Calculated properties

Calculations on Mg$_{3}$Ni$_{20}$Si$_{6}$ in Fm$\bar{3}$m with r2SCAN yield a calculated band gap of 0.0 eV.
Calculations on CsHf$_{4}$O$_{7}$N in P4$_{2}$/m with HSE06 yield a calculated band gap of 4.9 eV.
Calculations on Y$_{2}$CI$_{2}$ in R$\bar{3}$m with HSE06+D3 yield a calculated band gap of 1.0 eV.
Calculations on Li$_{2}$MgHfO$_{4}$ in P2/c with an optimally tuned hybrid with spin-orbit coupling yield a calculated band gap of 7.8 eV.
In experiments on GaAs0.25Sb0.75 (alloy, F-43m), the band gap is 0.68 eV (polycrystal, 300 K, optical). Calculations on Ga$_{4}$Sb$_{3}$As in P$\bar{4}$3m with HSE06 yield a calculated band gap of 0.5 eV.
Calculations on Fe$_{4}$SiBi$_{2}$ in I4/mcm with r2SCAN yield a calculated band gap of 0.0 eV.
Calculations on KHg2AlO4 in P2/c with HSE06 yield a calculated band gap of 3.5 eV.
Calculations on Ba$_{2}$ZrSe$_{2}$S$_{2}$ in I4/mmm with HSE06 yield a calculated band gap of 1.1 eV.
With HSE06, we obtain for Ba$_{2}$GaHfO$_{5}$F in I4mm a calculated band gap of 5.5 eV.
With an optimally tuned hybrid with spin-orbit coupling, we obtain for Zn$_{4}$Ta$_{2}$O$_{9}$ in P$\bar{3}$c1 a calculated band gap of 5.3 eV.
Calculations on KInS$_{2}$ in R$\bar{3}$m with r2SCAN yield a calculated band gap of 2.5 eV.
Calculations on CsLiGa$_{2}$Te$_{2}$Se$_{2}$ in C2/m with r2SCAN+rVV10 yield a calculated band gap of 1.6 eV.
Calculations on Ce3Ni3Sb4 in I-43d with HSE06 yield a calculated band gap of 0.9 eV.
With r2SCAN+rVV10, we obtain for SrSn$_{2}$P$_{2}$ in R$\bar{3}$m a calculated band gap of 0.0 eV.
With HSE06+D3, we obtain for NiPt$_{17}$S$_{36}$ in P$\bar{1}$ a calculated band gap of 0.7 eV.
Calculations on Ta$_{3}$B$_{4}$As$_{2}$ in Immm with r2SCAN yield a calculated band gap of 0.0 eV.
Calculations on Mg$_{14}$NiSn$_{16}$SiP$_{32}$ in P1 with r2SCANh yield a calculated band gap of 0.9 eV.
With DD-RSH-CAM with spin-orbit coupling, we obtain for SrCa$_{2}$Cd$_{2}$As$_{2}$Se$_{2}$ in R$\bar{3}$m a calculated band gap of 2.0 eV.
With r2SCAN+U+rVV10, we obtain for VWO$_{5}$ in P4/n a calculated band gap of 2.1 eV.
Calculations on NaAlSnP2 in Pnma with HSE06 yield a calculated band gap of 1.2 eV.
Calculations on Ga3Al4SbAs6 in C2 with HSE06 yield a calculated band gap of 1.7 eV.
With r2SCAN, we obtain for LaTaSiO6 in P312 a calculated band gap of 4.2 eV.
With r2SCAN, we obtain for PrSc$_{7}$Hf$_{8}$N$_{16}$ in C2/m (remark: 4f levels left out) a calculated band gap of 0.0 eV.
Calculations on Ba$_{6}$Mg$_{19}$Al$_{5}$ in F$\bar{4}$3m with r2SCAN yield a calculated band gap of 0.0 eV.
With HSEsol, we obtain for CuMg2W4SbO16 in P2/c a calculated band gap of 2.5 eV.
With HSE06, we obtain for Sr4GeTe2 in Pnma a calculated band gap of 0.2 eV.
With G0W0 with spin-orbit coupling, we obtain for CsNbSe$_{2}$ in P6$_{3}$/mmc a calculated band gap of 0.6 eV.
With G0W0 with spin-orbit coupling, we obtain for RbK2BiSe3 in P213 a calculated band gap of 3.4 eV.
Calculations on Pt2Se3S in P-3m1 with HSE06 yield a calculated band gap of 0.3 eV.
In the lab, CeOs2 (P63/mmc) shows a band gap of 0 eV (C14 (MgZn2 type), a metal, no gap). Calculations on C14 CeOs$_{2}$ with r2SCAN yield a calculated band gap of 0.0 eV.
With HSE06, we obtain for GdIn$_{11}$Ge$_{6}$Te$_{35}$Se in P1 a calculated band gap of 1.2 eV.
With HSE06, we obtain for GaSnSbO$_{6}$ in Cmmm a calculated band gap of 3.0 eV.